At the r2SCAN level, interstitial Ir in a-SiCN:H with 39 at.% H (charge +1 e, most stable site in each amorphous cell, cell-averaged) (remark: this method missed its lab check; the glass is a bond-switching model) shows a nearest-neighbor distance of Ir of 1.60 Å.